Calculated properties

Mg2CdZnSe4 (P4/mmm), -2.25% biaxial strain in the (110) plane, other dimensions held by PBEsol (remark: doubtful) → density of states within about 0.2 eV of the Fermi energy 0.110 states/eV per atom
SrPbCuO3 (Imm2), at a pressure of 10 GPa by PBE+D3 → density of states within about 0.2 eV of the Fermi energy 0.129 states/eV per atom
PtPdSi (Pm), under biaxial strain of +0.75% in the (001) plane by PBEsol → density of states within about 0.2 eV of the Fermi energy 0.203 states/eV per atom, strain-induced change in total energy 1.084 meV atom⁻¹, direction-averaged in-plane stress σ_ip (positive for tension) 1.613 GPa
Li2HgPb (P6_3/mmc) by PBEsol (remark: doubtful) → density of states within about 0.2 eV of the Fermi energy 0.118 states/eV per atom
RuPt (P-6m2), +1.5% biaxial strain in the (11-20) plane by PBEsol → density of states within about 0.2 eV of the Fermi energy 1.428 states/eV per atom, mean Fermi velocity ⟨v_F⟩ 3.557 10⁵ m/s, strain-induced change in total energy 9.379 meV atom⁻¹, direction-averaged in-plane stress σ_ip (positive for tension) 7.164 GPa
Ga2PBi (R3m), -1% uniaxial strain along [0001] by LDA → density of states within about 0.2 eV of the Fermi energy 0.119 states/eV per atom, strain-induced change in total energy 0.735 meV atom⁻¹, uniaxial stress (tension positive) -1.038 GPa
Hf2NTe (Pmm2) by vdW-DF2 → density of states within about 0.2 eV of the Fermi energy 0.504 states/eV per atom, mean Fermi velocity ⟨v_F⟩ 3.275 10⁵ m/s
TiReS2Se2 (P-6m2) by r²SCAN → density of states within about 0.2 eV of the Fermi energy 0.545 states/eV per atom
Co5AgNi4 (P3m1) by PBE → density of states within about 0.2 eV of the Fermi energy 1.011 states/eV per atom, spin polarization P close to the Fermi level -68.67 %, largest single-site spin moment (m_max) 1.768 Bohr magnetons
NiAs-type MoN (P6_3/mmc), +0.75% axial strain in the [1-100] direction by PBEsol → density of states within about 0.2 eV of the Fermi energy 0.466 states/eV per atom, mean Fermi velocity ⟨v_F⟩ 6.941 10⁵ m/s, strain-induced change in total energy 0.797 meV atom⁻¹, uniaxial stress (tension positive) 3.662 GPa
ZrTiSi4 (F222), +2% axial strain in the [001] direction by PBEsol → density of states within about 0.2 eV of the Fermi energy 0.363 states/eV per atom, strain-induced change in total energy 6.929 meV atom⁻¹, uniaxial stress (tension positive) 7.067 GPa
Ir2RhNiAl4 (P4mm), +2.25% biaxial strain in the (001) plane by PBEsol → density of states within about 0.2 eV of the Fermi energy 0.331 states/eV per atom